Simulation summary

Q: What does DFT (r2SCAN) give for a neutral Zr-on-Te antisite in a sheet of ZrTe (36-atom cell)?
A: The highest spin magnetic moment among all atomic sites is 0.158 μB.